First-principles data

crystal & case & method & remark & result \\
\hline
gas-phase silylation reaction RuF5 + SiHCl3 → Ru(SiCl3)F4 + HF & - & ωB97X-D3(BJ) & - & activation entropy at 298 K and 1 bar (from separated reactants, quartet path) -166.6 J/(mol K); zero-point contribution to the activation enthalpy (from separated reactants, quartet path) -4.7 kJ/mol \\
trimethyl indium adsorbed on the bare (110) facet of InAs & coverage 0.64 per nm², intact & r²SCAN+rVV10 & partly dissociated, with a bond stretched by over 18%; at best metastable, as a reacted form is lower in r2SCAN+rVV10 & shortest bond from adsorbate In to surface As 2.69 Å; shortest bond from adsorbate C to surface In 2.25 Å; largest change in In-C bond length on adsorption 0.489 Å \\
bond-breaking step (CH3)3CNH2* → CH3C(CH2)(CH3)NH2* + hydrogen adatom on iridium (111) with a preadsorbed CH2CHCH2 density of 2.9 nm⁻² & 1.03 nm² cell & harmonic transition-state theory on optB88-vdW//rev-vdW-DF2 & the same calculation in rev-vdW-DF2 missed its lab check on clean surfaces' barriers; any barrier to entering the layer is left out; may be too fast, as any rise to the separated fragments isn't counted & log10 of the reaction probability per collision from the gas (300 °C, if the layer doesn't block it) -2.6 \\
gaseous SnCl2(OEt) & name: dichloro(ethoxo)tin & binary-encounter-Bethe (BEB) theory on G0W0 levels//ωB97X-D3(BJ) & not checked against measurements & electron energy at the peak of the ionization cross section 70 eV \\